First-principles data

Q: What does r2SCAN+rVV10 give for one Ag adatom on freestanding perfect 1H-WSe₂ monolayer with the in-plane lattice expanded by 2% biaxially (where it lands)?
A: The net Bader charge of Ag is 0.13 e, the Hirshfeld spin moment of Ag is 0.53 μ_B, the total magnetization is 1 μ_B and the minimum Ag–Se separation is 2.87 Å.

Q: What does r²SCAN give for Ag on Mo's site at the top of the slip by 1/2[1-11] on (110) in cubic molybdenum in Im-3m, No. 229?
A: The Bader charge of Ag at the site nearest the fault plane is -0.62 e, the nearest-neighbor distance of Ag on the site nearest the fault plane is 2.774 Å, the Bader charge on Ag in the bulk-like region far from the fault is -0.61 e, the shortest bond length of Ag in the bulk-like region away from the fault is 2.791 Å and the relaxation volume at a bulk-like site far from the fault plane is 1.2 Å3.

Task: estimate the r²SCAN result for Ag migration by the vacancy mechanism in TiC in Fm-3m (on Ti's site, paired with a vacancy of Ti).
Answer: Bader charge on Ag at the saddle point -0.14 e, μ(Ag) at the transition state 0.0 μ_B, saddle-point relaxation volume 12.9 Å3, minimum Ag-C distance at the transition state 2.01 Å and minimum Ag-Ti distance at the transition state 2.37 Å

Task: estimate the r2SCAN+rVV10 result for one Ag atom on free-standing monolayer 1H-WS2 with two neighbouring S vacancies in the upper face (where it lands from above).
Answer: net Bader charge of Ag 0.10 e, Hirshfeld spin moment of Ag 0.05 μ_B, total magnetization 1 μ_B and minimum Ag–W separation 2.78 Å

Task: estimate the r2SCAN+rVV10 result for Ag adatom on free-standing monovacancy graphene (one C atom missing) (where it lands).
Answer: net Bader charge of Ag 0.47 e, Hirshfeld spin moment of Ag 0.14 μ_B, total magnetization 1 μ_B and minimum Ag–C separation 2.17 Å

Q: What does r²SCAN give for Ag migration by the vacancy mechanism in Mo2N in I41/amd (on Mo's site, paired with a vacancy of Mo)?
A: The Bader charge on Ag at the saddle point is -0.02 e, the μ(Ag) at the transition state is 0.03 μ_B, the saddle-point relaxation volume is 5.0 Å3, the minimum Ag-N distance at the transition state is 2.23 Å and the minimum Ag-Mo distance at the transition state is 2.59 Å.

Task: estimate the r²SCAN result for Ag migration by the vacancy mechanism in Al3Sc in Pm-3m (on Al's site, paired with a vacancy of Al).
Answer: Bader charge of Ag in the lowest-energy configuration -1.29 e, m_Ag, lowest-energy state 0.0 μ_B, defect relaxation volume in the ground state 1.3 Å3, nearest silver-aluminum separation in the lowest-energy state 2.85 Å and nearest silver-scandium separation in the lowest-energy state 2.95 Å

Task: estimate the r2SCAN+rVV10 result for one Ag atom on free-standing monolayer h-BN with a 21.8° tilt boundary of pentagons and heptagons, with N-N bonds (where it lands from above).
Answer: net Bader charge of Ag 0.02 e, Hirshfeld spin moment of Ag 0.83 μ_B, total magnetization 1 μ_B and minimum Ag–B separation 2.70 Å

Q: What does r²SCAN give for Ag migration by the vacancy mechanism in TaC in Fm-3m (on C's site, paired with a vacancy of C)?
A: The Bader charge on Ag at the saddle point is -0.70 e, the μ(Ag) at the transition state is 0.0 μ_B, the saddle-point relaxation volume is 18.4 Å3, the minimum Ag-C distance at the transition state is 2.11 Å and the minimum Ag-Ta distance at the transition state is 2.47 Å.

Task: estimate the r²SCAN result for Ag replacing Co (AgCo) in cubic cobalt disilicide in Fm-3m, No. 225.
Answer: Ag Bader charge -0.95 e, μ(Ag) 0.0 μ_B, trace of the relaxation volume tensor 11.7 Å3 and nearest Ag–Si separation 2.50 Å

Q: What does r²SCAN give for Ag diffusion by exchange with a vacancy in cubic zirconium(III) nitride in Fm-3m, No. 225 (on Zr's site, paired with a vacancy of Zr)?
A: The Bader charge of Ag in the lowest-energy configuration is 0.45 e, the m_Ag, lowest-energy state is 0.0 μ_B, the defect relaxation volume in the ground state is -0.6 Å3 and the nearest silver-nitrogen separation in the lowest-energy state is 2.41 Å.

Q: What does r²SCAN give for Ag replacing Cu (AgCu) in tetragonal copper dialuminide in I4/mcm, No. 140?
A: The Ag Bader charge is -2.22 e, the μ(Ag) is 0.0 μ_B, the trace of the relaxation volume tensor is 9.0 Å3, the nearest Ag–Cu separation is 2.47 Å and the nearest Ag–Al separation is 2.64 Å.